Calculated properties

Formula, Space group, Case, Method, Closest Re···Re contact [Å], Minimum interatomic distance r_min for Re-W pairs [Å], Closest W···W contact [Å]
W, Im-3m, "randomly placed Re atoms on W sites, 6.0 per 100 lattice sites", GGA-PBEsol, 2.74, 2.70, 2.69